Calculated properties

Crystal	System	Theory	Remark	Result
Al(111) (clean surface)	ordered monolayer of the carboxylic acid C3H6O2 (R-COOH → RCOO* + ½ H2, R = ethyl)	rev-vdW-DF2	not checked against measurements; a thicker slab binds a little more weakly; a small difference, which magnifies errors	energy change per molecule added on taking the packing density from 3.63 to 4.15 per nm² (negative if energy is released) -2.1 eV; energy change per molecule added on taking the packing density from 4.15 to 4.84 per nm² (negative if energy is released) -2.1 eV
bare rutile SnO2(110)	ordered monolayer of the phosphonic acid C12H11O3P (R-PO(OH)2 → RPO3H* + H*, R = biphenyl-4-yl, H* on a surface anion)	optB88-vdW on rev-vdW-DF2 geometries	not checked against measurements; sensitive to the slab's thickness; a small difference, which magnifies errors; at one density or more, a proton has passed between the heads, so the equation gives their average form; at one density or more, protons moved, so the layer isn't quite the equation's product	energy change per molecule added on taking the packing density from 2.33 to 3.11 per nm² (negative if energy is released) -3.1 eV
clean GaN(10-10) surface	ordered monolayer of the amine C10H6F17N (R-NH2 → RNH2*, R = 1H,1H,2H,2H-perfluorodecyl)	r2SCAN+rVV10 on rev-vdW-DF2 geometries	not checked against measurements; a small difference, which magnifies errors; at one density or more, protons moved, so the layer isn't quite the equation's product	energy change per molecule added on taking the packing density from 2.03 to 2.43 per nm² (negative if energy is released) -2.7 eV; energy change per molecule added on taking the packing density from 2.43 to 3.04 per nm² (negative if energy is released) -2.8 eV
bare (101) surface of anatase TiO2	ordered monolayer of the carboxylic acid C8H8O2 (R-COOH → RCOO* + H*, R = benzyl, H* on a surface anion)	optB88-vdW on rev-vdW-DF2 geometries	not checked against measurements; a small difference, which magnifies errors	energy change per molecule added on taking the packing density from 2.58 to 3.45 per nm² (negative if energy is released) -1.9 eV; energy change per molecule added on taking the packing density from 3.45 to 5.17 per nm² (negative if energy is released) -1.0 eV